formula & system & method & remark & surface-normal component of the infrared intensity per cell [km/mol] \\
\hline
(101)-oriented alpha-cristobalite SiO$_2$ with 4.9 Q3 Si-OH surface sites per nm² & band of the bend of OH bonded to Si (mixed with the Si-O stretch of OH bonded to Si; the lower in wavenumber of 2 such; one mode per cell) at the reacting site after the step O-H* + SiMe3(OEt) → O-SiMe2(OEt)* + CH4, cell covering 1.6 square nanometres & rev-vdW-DF2 & not checked against measurements; the product may have lower forms & 53 \\